Simulation summary

Within DFT (r2SCAN), cubic NiSi2 (space group Fm-3m) (C1 fluorite lattice, fully relaxed shear along [11-2] on the (111) plane) is found to have a shear modulus (at small strain) of 41 GPa.